[HSE06 hybrid DFT] Ag2TeY2 (space group Amm2, No. 38): volume per atom = 26.7 A^3/atom
[r2SCAN meta-GGA] PSeZn (space group Pmn21, No. 31): volume per atom = 19.5 A^3/atom
[SOGGA11] FeCoGa2 (space group C2/m): volume per atom = 12.6 A^3/atom
[WC] NbSi2Ti2 (space group P4/mbm, No. 127): volume per atom = 15.2 A^3/atom